Simulation summary

Crystal & Space group & Case & Functional & Result & expt. \\
\hline
MnCr₂O₄ & #109 & V_Cr[0], pure-element reservoirs, 28-atom supercell & GGA-PBEsol & ΔEf 3.15 eV & - \\
NaI(110) slab & #225 & 11.3 Å thin film & GGA-PBE & conduction band minimum below the vacuum level 2.34 eV & NaI (Fm-3m): electron affinity 1.5 eV \\